Computed values

orthorhombic Sn4Ta3Zr3 (space group No. 38) by PET-OMat-S (machine-learned potential) => formation energy -0.11 eV per atom
triclinic potassium tetrasilicate (space group No. 2), ε_[100] = -2.4%, uniaxial by DFT (PBEsol) => energy relative to the unstrained cell 2.003 meV/atom, uniaxial stress, positive in tension -1.410 GPa
rhombohedral ordered Hf0.2Ti0.8N (space group No. 166) by SevenNet-l3i5 (machine-learned potential) => bulk modulus 277 GPa
trigonal ordered Ge0.125Si0.875C (space group No. 156) by GFN1-xTB (tight binding) => electron effective mass 0.60 electron masses